According to DFT-PBE, lithium calcium silicate (Li₂CaSiO₄) (space group I4̄2m, no. 121) (P = 10 GPa) has a hole effective mass (harmonic mean over directions) of 1.774 mₑ.
According to DFT-PBEsol, ordered Ge₀.₂Si₀.₈ (space group R3m, no. 160) (+3% axial strain in the [0001] direction) (remark: doubtful: the gap is so narrow that the bands may be inverted) has a hole effective mass (harmonic mean over directions) of 0.185 mₑ.
Experiment gives TiO2 (anatase, I41/amd) a hole mass of 0.8 m_e (298 K). According to DFT-PBE, rutile TiO2 (space group P42/mnm) has a hole effective mass (harmonic mean over directions) of 3.005 mₑ.
At the LDA (VWN) level, ordered Sn₀.₂₅Si₀.₇₅O₂ (space group C2/m, no. 12) shows a hole effective mass (harmonic mean over directions) of 1.321 mₑ.